Computed values

Compound & Space group & Functional & Result \\
\hline
La₂Bi₄O₉ & C2 & r2SCAN+SOC & intrinsic σ/τ along the most conductive axis at 900 K 0.00017 ×10¹⁸ per Ω m s; second-largest eigenvalue of the σ/τ tensor at zero doping and 900 K 6.5e-05 ×10¹⁸ per Ω m s; undoped electrical conductivity over relaxation time along the third principal axis at 900 K 1.2e-05 ×10¹⁸ per Ω m s \\
CuPt-ordered GaAlAs₂ & R3m & r2SCAN+SOC & undoped electrical conductivity over relaxation time along the a axis at 900 K 0.0025 ×10¹⁸ per Ω m s; c-axis electrical conductivity per relaxation time σ/τ of the undoped material at 900 K 0.0016 ×10¹⁸ per Ω m s \\